First-principles data

formula	symmetry	method	result
cubic Ti3In	Pm-3n, cubic	r2SCAN	imaginary part of the dielectric constant due to interband transitions at 3 eV 12; imaginary part of the dielectric constant due to interband transitions at 5 eV 7.3
YScIn2O6	R3	r2SCAN	splitting of the top two valence bands 0.00 eV